compound	symmetry	functional	remark	energy of mixing ΔE_mix (reference states: Ni5O8 and Ni5S8, both in space group C2/m) [meV per atom]
Ni5S7O	Cm, No. 8	GGA-PBEsol	doubtful: the cell and its end members may not have kept one structure	43.10
Ni5S5O3	Cm, No. 8	HSE06 hybrid DFT	doubtful: it includes the strain energy of another functional's geometry	222.2